First-principles data

At the DFT (PBE) level, BaNiO2 in Cmcm shows a mass density of 5.88 g/cm^3, a formation energy with respect to competing phases of -105 meV atom⁻¹ and an E_coh per atom of 5.03 eV atom⁻¹.
According to DFT (PBE), Be2N2Sr in I4/mcm has a mass density of 3.69 g/cm^3, a formation energy with respect to competing phases of -112 meV atom⁻¹ and an E_coh per atom of 4.97 eV atom⁻¹.
According to DFT (r2SCAN), B2O5Si in P1 has a mass density of 1.98 g/cm^3, a formation energy with respect to competing phases of 36 meV atom⁻¹ and an E_coh per atom of 6.59 eV atom⁻¹.
At the r2SCAN+rVV10 level, AsO2Tl in Cc shows a mass density of 6.95 g/cm^3 and an E_coh per atom of 3.93 eV atom⁻¹.
At the DFT (r2SCAN) level, AgNaO2 in C2/m shows a mass density of 5.23 g/cm^3, a formation energy with respect to competing phases of -73 meV atom⁻¹ and an E_coh per atom of 3.20 eV atom⁻¹.
At the DFT (PBE) level, In4Sr in C2/m shows a mass density of 6.19 g/cm^3, a formation energy with respect to competing phases of 0 meV atom⁻¹, an E_coh per atom of 2.46 eV atom⁻¹ and a density of states at the Fermi energy of 0.38 per eV per atom.
According to DFT (PBE), B5MgNb2 in Cmcm has a mass density of 5.57 g/cm^3, a formation energy with respect to competing phases of 39 meV atom⁻¹, an E_coh per atom of 6.38 eV atom⁻¹ and a density of states at the Fermi energy of 0.16 per eV per atom.
According to DFT (r2SCAN), Rb3Ba2BiI4 in P2/m has a mass density of 4.16 g/cm^3, a formation energy with respect to competing phases of 23 meV atom⁻¹ and an E_coh per atom of 3.01 eV atom⁻¹.